With r2SCAN+rVV10, we obtain for a surface O atom (bonded to H and In, and to Ga of the adsorbate; 0.8 Å above the adsorbate-free surface's top heavy atom) beside the adsorbed product of the step O-GaEt2* + H2O → O-GaEt(OH)* + C2H6 (earlier: GaEt3 binds at O-H and loses Et as C2H6) on OH-terminated bixbyite In₂O₃(111) with a bridging OH density of 3.4 nm⁻² (coverage = 0.56/nm2) (remark: the product may have lower forms) an interatomic distance between bonded O and H atoms of 0.97 Å, an interatomic distance between bonded O and In atoms of 2.20 Å and an O(surface)-Ga(adsorbate) bond distance of 1.93 Å.
Calculations on a surface O atom (bonded to H and Ti, and to Al of the adsorbate; donating an H bond to O; 0.1 Å below the adsorbate-free surface's top heavy atom) beside the adsorbed product of the step O-H* + AlMe3 → O-AlMe2* + CH4 on hydroxyl-covered anatase TiO₂(001) with a terminal OH density of 4.7 × 10¹⁴ cm⁻² (coverage = 0.78/nm2) with r2SCAN+rVV10 (remark: the real surface's full reconstruction is left out; the product may have lower forms) yield an interatomic distance between bonded O and H atoms of 1.02 Å, an interatomic distance between bonded O and Ti atoms of 1.88 Å, an O(surface)-Al(adsorbate) bond distance of 1.90 Å and a H···O distance of the donated hydrogen bond of 1.52 Å.
With r2SCAN+rVV10, we obtain for a surface O atom (bonded to H and 2 Zn; donating an H bond to O; 0.2 Å above the adsorbate-free surface's top heavy atom) beside intact adsorbed H2S on (0001)-oriented wurtzite-phase ZnO, surface-hydroxylated to 5.6 bridging OH groups/nm² (coverage = 0.92/nm2) (remark: the slab has an unscreened polarization field; at best metastable, as a reacted form is lower; a bond of the surface opens) an interatomic distance between bonded O and H atoms of 0.98 Å, a smallest bond length d(O–Zn) of 1.99 Å, a longest O–Zn bond of 2.09 Å and a H···O distance of the donated hydrogen bond of 1.84 Å.
Calculations on a surface O atom (bonded to H and 2 Al, and to Al of the adsorbate; donating 2 H bonds to O; 0.2 Å above the adsorbate-free surface's top heavy atom) beside intact adsorbed Al(iBu)3 on hydroxylated α-Al₂O₃(0001) (15.3 bridging OH/nm²) (coverage = 0.73/nm2) with r2SCAN+rVV10 yield an interatomic distance between bonded O and H atoms of 0.99 Å, a smallest bond length d(O–Al) of 1.90 Å, a longest O–Al bond of 2.21 Å, an O(surface)-Al(adsorbate) bond distance of 1.95 Å and a shortest donated H-bond distance d(H···O) of 2.05 Å.